HISS predicts that platinum incorporated on the gallium sublattice in wurtzite gallium(III) nitride (space group P6_3mc) (spin magnetic moments of 2 and 1 μB in charge states -1 and -2, respectively) (remark: the carrier changes its orbital on the way; from an extrapolated curve; such barriers missed their lab check, and real ones can be far lower) has a classical hole capture barrier at charge -2 from the configuration coordinate diagram of 2.14 eV.
HISS predicts that magnesium incorporated on the silicon sublattice in β-silicon nitride (spin magnetic moments of 1 and 0 μB in charge states -1 and -2, respectively) (remark: from an extrapolated curve; such barriers missed their lab check, and real ones can be far lower) has a classical hole capture barrier at charge -2 from the configuration coordinate diagram of 0.28 eV.
r2SCAN predicts that Sn on Si's site next to interstitial Si in diamond cubic Si (space group Fd-3m) (net spin 0 μB at charge +2 and 1 μB at charge +1) (remark: one charge is never the lowest (negative U); such barriers missed their lab check, and real ones can be far lower) has a classical hole capture barrier at charge +1 from the configuration coordinate diagram of 0.02 eV.
HSE06 predicts that arsenic incorporated on the oxygen sublattice in quartz (silicon dioxide) (space group P3_221) (spin magnetic moments of 0 and 1 μB in charge states +1 and 0, respectively) (remark: the spin is unsure; a lower state was found; from an extrapolated curve; such barriers missed their lab check, and real ones can be far lower) has a classical e⁻ capture barrier (CCD curve crossing, q_initial = +1) of 2.43 eV.
HSE06 predicts that gold incorporated on the hafnium sublattice in monoclinic hafnium dioxide (total magnetic moment 0 μB for q = +1 and 1 μB for q = 0, metastable configuration at q = 0) (remark: one charge is never the lowest (negative U); the host also self-traps holes; such barriers missed their lab check, and real ones can be far lower) has a classical hole capture barrier at charge 0 from the configuration coordinate diagram of 0.05 eV and an activation barrier for capture of a hole at charge 0, Marcus model of 0.03 eV.
HSE06 predicts that an oxygen vacancy neighboring an oxygen vacancy in monoclinic IGZO (space group P2/m) (ordered cations, at the O sites with nearest neighbours 3 In + 1 Zn (d_avg = 2.12 Å) and 3 In + 1 Zn (d_avg = 2.12 Å), spin moment 1 μB in the +1 charge state and 0 μB in the 0 charge state, with the 0 state in a metastable geometry) (remark: one charge is never the lowest (negative U); such barriers missed their lab check, and real ones can be far lower) has a classical e⁻ capture barrier (CCD curve crossing, q_initial = +1) of 0.26 eV and a classical hole capture barrier at charge 0 from the configuration coordinate diagram of 1.18 eV.
DD-r²SCAN predicts that a silicon vacancy neighboring a silicon vacancy in 4H-silicon carbide (kk configuration on Si sites, total magnetic moment 2 μ_B for q = 0 and 3 μ_B for q = -1) (remark: the same atoms are lower as another defect; the spin is unsure; may be a broken-symmetry spin state; from an extrapolated curve; such barriers missed their lab check, and real ones can be far lower) has a classical hole capture barrier at charge -1 from the configuration coordinate diagram of 1.25 eV.
DD-r²SCAN gives interstitial carbon in β-gallia (space group C2/m) (spin magnetic moments of 0 and 1 μB in charge states +2 and +1, respectively) (remark: one charge is never the lowest (negative U); the host also self-traps holes; such barriers missed their lab check, and real ones can be far lower) a classical hole capture barrier at charge +1 from the configuration coordinate diagram of 1.54 eV.
HISS gives silicon incorporated on the zirconium sublattice in monoclinic zirconium oxide (space group P2_1/c) (total magnetic moment 0 μB for q = 0 and 1 μB for q = -1, metastable configuration at q = -1) (remark: from an extrapolated curve; such barriers missed their lab check, and real ones can be far lower) a classical e⁻ capture barrier (CCD curve crossing, q_initial = 0) of 0.12 eV and an electron capture barrier from Marcus theory (initial charge state 0) of 0.13 eV.
DD-r²SCAN gives substitutional nitrogen neighboring substitutional silicon in diamond-cubic germanium (space group Fd-3m) (spin magnetic moments of 1 and 0 μB in charge states 0 and -1, respectively) (remark: the carrier changes its orbital on the way; from an extrapolated curve; such barriers missed their lab check, and real ones can be far lower) a classical e⁻ capture barrier (CCD curve crossing, q_initial = 0) of 0.04 eV and a classical hole capture barrier at charge -1 from the configuration coordinate diagram of 0.00 eV.